DFT results

When polar orthorhombic HfO₂ (space group Pca2₁) ((101) film, biaxial strain ε = -3%, uniform switching, oxygen passing through the cation planes via the Pbcm structure) is calculated with r²SCAN+rVV10 (remark: this method missed its lab check; real films switch at far lower fields), the intrinsic coercive field from the maximum slope of the switching path, forward is 14.6 MV/cm and the intrinsic coercive field for backward switching, from the steepest slope of the energy path is 14.6 MV/cm.

When the band of the C-C stretch of CH3 bonded to C (mixed with the rock of CH3 bonded to C; one mode per cell) at the reacting site after the step AsH2C(CH3)3(g) → AsHC(CH3)3* + H* (at two bonded surface atoms (bare Al and bare As)) on clean AlAs(110) (supercell cross-section 1.4 nm²) is calculated with rev-vdW-DF2 (remark: not checked against measurements; the product may have lower forms), the IR band intensity per simulation cell (electric field along the surface normal) is 0.6 km/mol.

We ran one-shot HSE06 on r²SCAN+rVV10 orbitals and geometries on a freestanding (100)-oriented ZrO₂ thin film 3 cation layers thick, cut from the ferroelectric orthorhombic Pca2_1 phase (uncapped clean surfaces, c-axis polar) (remark: not checked against measurements; the film left that phase as it relaxed, and what it became depends on the search) and found that its slab energy in excess of the bulk crystal divided by the total area of both surfaces is 1.286 J/m2 and its E − E(bulk monoclinic P21/c) is 750.9 meV per cation.

When a 6-atom copper cluster on the bare (0001) face of β-Si₃N₄ (lowest-energy geometry found, no chemical reaction with the support) is calculated with rev-vdW-DF2 (remark: the same calculation in r2SCAN+rVV10 missed its lab check; the program warned about an electronic state; the surface is metastable, as it has a lower form), the binding energy of one atom to the rest of the adsorbed cluster, relative to an isolated adatom (positive if bound) is 0.16 eV.

When Mo thermal ALD on Mo(321) with MoO₂I₂ as the precursor and O₂ as the co-reactant (doses: 10 Pa for 2 s then 100 Pa for 10 s, with 5 s purges) is calculated with a mean-field microkinetic model on optB88-vdW//rev-vdW-DF2 (worse than guessing on published processes) (remark: this model missed its lab check; every site acts as a step edge in the model; saturation is unsure, as dense layers rebuild the surface; no growth of Mo, with solid MoO2 favoured; that may be false, as this functional puts deposition too far uphill), the net areal density of Mo atoms added per cycle at 100 °C is 0.00 atoms/nm², the net areal density of Mo atoms added per cycle at 200 °C is 0.00 atoms/nm² and the net areal density of Mo atoms added per cycle at 400 °C is 0.00 atoms/nm².

We ran ωB97X-D3(BJ) on gaseous Ta(CH2Ph)Cl4⁺ (doublet, cation of: (benzyl)tetrachlorotantalum) and found that its Ta–C interatomic distance (central atom to ligand) is 2.563 Å, its shortest central atom–ligand distance d(Ta–Cl) is 2.231 Å, its longest Ta–Cl distance from the central atom to a ligand is 2.273 Å, its smallest C–Ta–Cl bond angle is 78 degrees, its ∠(C–Ta–Cl)_max is 143 degrees and its smallest angle between two Ta–Cl bonds at the same Ta atom is 92 degrees.

When CH2CHC adsorbed on Co/Si-terminated CoSi(100) is calculated with RPBE//rev-vdW-DF2 (remark: the same calculation in rev-vdW-DF2 missed its lab check), the formation energy (reference species: CH₄(g), H₂(g)) is 4.31 eV.

We ran ωB97X-D3(BJ) on gaseous SnF2I⁺ (singlet, cation of: difluoroiodotin) and found that its zero-point vibrational energy is 0.129 eV.

When strontium titanium trioxide [Pm3̄m, no. 221] (cubic perovskite structure, in tension along [100], other stresses relaxed) is calculated with r2SCAN (remark: in r2SCAN the structure is unstable, or nearly so, even before it's strained), the energy relative to the unstrained structure at 15% tensile strain is 154.7 meV per atom, the energy relative to the unstrained structure at 17.5% tensile strain is 195.5 meV per atom, the energy relative to the unstrained structure at 20% tensile strain is 237.6 meV per atom, the energy relative to the unstrained structure at 22.5% tensile strain is 280.3 meV per atom, the energy relative to the unstrained structure at 25% tensile strain is 323.1 meV per atom and the energy relative to the unstrained structure at 27.5% tensile strain is 365.4 meV per atom.

When the reaction OSiO* → SiO* + O* on Si-terminated NiSi2(111) is calculated with r²SCAN+rVV10//rev-vdW-DF2 (remark: the same calculation in rev-vdW-DF2 missed its lab check), the reaction barrier measured from the adsorbed reactant is 2.28 eV.

When a nickel dopant on a molybdenum site (Ni_Mo) in trimolybdenum silicide [Pm3̄n, no. 223] is calculated with r2SCAN (remark: not checked against measurements), the defect formation energy relative to the lowest-energy Ni site at the Mo-rich limit where a native defect becomes spontaneous is 2.58 eV, the defect formation energy relative to the lowest-energy Ni site at the Si-rich limit where a native defect becomes spontaneous is 0.00 eV and the defect formation energy relative to the lowest-energy Ni site, with chemical potentials halfway between their extremes is 0.63 eV.

We ran r²SCAN+rVV10 on Ru_3/Si(100)-(2×1) with each dimer capped by one NH₂ and one H, all NH₂ groups lying along one side of the row (lowest-energy motif found, surface reactions not excluded) (remark: may include a change of the surface itself; an atom lies within the surface; it reacts with the surface, and a lower structure may well be missing) and found that its min. d(Ru–Ru), intracluster is 2.76 Å, its shortest adsorbate–N(surface) distance is 2.24 Å, its sum of the Bader charges of the cluster atoms is -2.87 e, its cluster-projected net spin moment, Hirshfeld scheme is 0.0 Bohr magnetons and its cluster/support interaction energy with the isolated cluster kept at its adsorbed geometry (positive for attraction) is 13.11 eV.

When CaSn [Cmcm] (r2SCAN structure, axes c < a < b) is calculated with r²SCAN with spin–orbit coupling, the a-axis ρ₀λ figure of merit in the constant-mean-free-path approximation is 30.8 ×10⁻¹⁶ Ω m², the ρ₀λ product along b (constant mean free path approximation) is 46.8 ×10⁻¹⁶ Ω m², the (ρ₀λ)_c, constant mean free path is 25.0 ×10⁻¹⁶ Ω m² and the ρλ (constant λ, from direction-averaged σ) is 32.0 ×10⁻¹⁶ Ω m².

When an aluminum dopant on a gallium site (Al_Ga) in corundum-type gallium sesquioxide (uncharged) is calculated with r2SCAN, the on-site IFC of Al (softest axis) is 16.3 eV/Å², the on-site force constant of Al along the intermediate principal axis is 18.6 eV/Å² and the maximum principal value of the onsite force-constant tensor Φii of the aluminum atom is 18.6 eV/Å².

When O⁻ production by DEA to gas-phase AsOBr₂ with AsBr₂ as the neutral fragment is calculated with PBE0-D3(BJ)//ωB97X-D3(BJ) (remark: not checked against measurements), the 0 K thermochemical limit for the reaction is 1.93 eV.

We ran LAK + Landauer transport on the Σ3 (441)/(225)[1-10] asymmetric tilt grain boundary in fcc Rh (remark: the same calculation in r2SCAN missed its lab check) and found that its RA product is 0.199 fΩ m², its ⟨R⟩ for electrons impinging from the (441) grain is 31.3 %, its ⟨R⟩ for electrons impinging from the (225) grain is 32.4 % and its specific Landauer conductance (per unit area) is 1.596 ×10¹⁵ S/m².